Calculated properties

GGA-PBEsol predicts that the (010) surface of Bi3AsSe3 (P21/m) (6.3 Å film) has a surface energy σ of 0.57 J/m². PBEsol+DMFT predicts that a neutral missing Pb atom (VPb) in PbPdTi (F-43m) (supercell size: 24 atoms) has a largest screened d-shell local moment in the paramagnetic phase of 0.222 μB and a max. instantaneous d moment of 1.668 μB. r²SCAN predicts that Cu2Ag5 (R-3m) has a DOS near EF (about ±0.4 eV) of 0.261 states/eV per atom. HSE gives a (10-10)-oriented Cu2AgSrSb2 surface (P-3m1) (15.2 Å thick) a calculated band-gap energy of 0.00 eV. HSEsol predicts that a (110) film of MgYAuAg (about 7 Å thick, with Hg for the outermost Ag) has a work function Φ of 3.59 eV. vdW-DF-cx predicts that Hg4Cd3STe6 (Cm) has a calculated E_gap (HOMO-LUMO) of 0.036 eV. GGA-PBEsol predicts that rutile MoO2 (remark: doubtful: differences from other cells or methods may come from unequal k-meshes, smearings or other settings) has a largest single-site spin moment (m_max) of 1.200 μB. HSE12 gives a (100)-oriented Eu2CN2Cl2 surface (C2/m) (4.7 Å thick) a largest single-site spin moment (m_max) of 6.825 μB. GGA-PBEsol gives RhZrHf4 (P4/mmm) a DOS near EF (about ±0.4 eV) of 1.067 states/eV per atom. r2SCAN+SOC gives ZnRh2Ir (I-4m2) a DOS near EF (about ±0.2 eV) of 0.684 states/eV per atom and a Fermi velocity averaged over the Fermi surface of 3.382 10⁵ m/s. r²SCAN predicts that Cd5SSeTe3 (R3m) has a harmonic mean of the directional hole effective masses of 0.231 m_0. SCAN+rVV10 predicts that a (010)-oriented Cu2Ti surface (Cmcm) (9.0 Å thick) (remark: doubtful: it includes the strain energy of another functional's geometry) has a surface energy σ of 1.96 J/m². HSE predicts that a (001)-oriented WZn2O4 surface (C2/c) (10.8 Å thick) (remark: doubtful: this method may have relaxed the cell to another structure than the given one) has a calculated minimum direct energy gap of 2.630 eV. r2SCAN-L gives Pd4BaGe4 (I4/m) (remark: doubtful: it includes the strain energy of another functional's geometry) an E_form of -0.46 eV per atom. GGA-PBEsol predicts that Mn substituting for Mg in Ca3Mg2Ag (P4/mmm) (1 in 8) has a DOS near EF (about ±0.4 eV) of 0.799 states/eV per atom, a spin polarisation of the electronic states near the Fermi level of -7.11 %, a cell spin magnetic moment of 4.107 μB and a largest single-site spin moment (m_max) of 4.266 μB. rVV10 gives PtTaS2Se2 (Cm) a bulk elastic modulus of 44 GPa. SCAN predicts that a neutral missing Mg atom (VMg) in Ni3Mg2Si Laves phase (supercell size: 24 atoms) has a DOS near EF (about ±0.4 eV) of 0.475 states/eV per atom. MACE-MPA-0 (machine-learned potential) predicts that substitutional Al on the Ge site (AlGe) (site 1 of 5) in Sn2Ge6Se7Te (Cm) (1/12 substitution) (remark: doubtful: it includes the strain energy of another functional's geometry) has an energy of substitution of -0.26 eV. SG4 gives Al7Pd2Y3 (R-3m) a DOS near EF (about ±0.4 eV) of 0.494 states/eV per atom. HISS predicts that a (11-20)-oriented Pb3MgS4 surface (R-3m) (4.0 Å thick) has a valence band maximum below the vacuum level of 5.85 eV. GGA-PBEsol gives Mn2Cr3AlSe8 (R-3m) a largest single-site spin moment (m_max) of 4.115 μB. GGA-PBEsol gives Cu3NiCo3 (R3m) a DOS near EF (about ±0.4 eV) of 0.950 states/eV per atom, a spin polarisation of the electronic states near the Fermi level of -61.18 % and a largest single-site spin moment (m_max) of 1.638 μB. HSE predicts that a (010) thin film of IrMn2 (t ≈ 7 Å, outermost Ir atoms replaced with Co) has a magnetic moment per atom of 3.07 μB per atom. GGA-PBEsol gives a (010)-oriented Rb2HOBr surface (P21/m) (6.6 Å thick) a surface energy σ of 0.23 J/m². HSE gives Au substituting for Ag in Ag2ZnIn (I4/mmm) (1 in 16) a DOS near EF (about ±0.4 eV) of 0.242 states/eV per atom. N12-SX predicts that a (110)-oriented WLiNa3O5 surface (P-1) (8.7 Å thick) has a valence band maximum below the vacuum level of 5.92 eV. TM predicts that substitutional Bi on the Te site (BiTe) in a sheet of WSTe (1/12 substitution) (remark: doubtful) has a CBM depth below vacuum of 4.67 eV. MACE-MPA-0 (machine-learned potential) gives substitutional Ga on the Al site (GaAl) in AlInTe3 (R3m) (1/7 substitution) (remark: doubtful: it includes the strain energy of another functional's geometry) an energy of substitution of 0.04 eV. PBEsol+DMFT predicts that RhSb3Se8 (R-3m) has a calculated band-gap energy of 0.00 eV. TM gives a (11-20)-oriented ordered Mg0.5Hg0.5Te surface (P3m1) (4.6 Å thick) a valence band maximum below the vacuum level of 5.63 eV. HSE gives substitutional Y on the In site (YIn) in φ-In2Ag (I4/mcm) (1/16 substitution) (remark: doubtful: it includes the strain energy of another functional's geometry) an energy of substitution of -1.24 eV. r²SCAN gives a neutral H interstitial in TiNbMo6 (Amm2) (32-atom cell) a DOS near EF (about ±0.4 eV) of 0.571 states/eV per atom.